Calculated properties

Formula & System & Method & Remark & Bader charge of Ga (ground state) [e] & Bader charge of Ga (with the core hole, counting its charge) [e] \\
\hline
pristine β-Ga₂O₃(010) & surface Ga atom (bonded to 3 O, and to O of the adsorbate; 0.1 Å below the adsorbate-free surface's top heavy atom; Ga-O 1.81 to 1.87 Å, Ga-adsorbate O 1.87 Å) beside reacted acetic acid (split into C2H3O2 (on Ga) and H (on O)), θ = 0.73 nm⁻² & r2SCAN on r2SCAN+rVV10 geometries & the surface is metastable, as it has a lower form; other products may be lower & 1.93 & 2.33 \\